First-principles data

CH3CH2CH2CH3* → CH3CH2CH2CH2* + H* on Ru(0001); rev-vdW-DF2 (remark: this method missed its lab check); activation barrier from the adsorbed reactant: 0.64 eV; energy of the transition state relative to the gas-phase reactant: 0.11 eV
Mo(C2H5)Cl3* fragmentation step giving MoCl3* + C2H5* on an Mo(110) slab; rev-vdW-DF2 (remark: this method missed its lab check; a bond is so stretched that an adsorbate may be little more than its pieces; only an estimate, as no saddle converged; the top lies below the separated reactants or products); activation barrier from the adsorbed reactant: 0.17 eV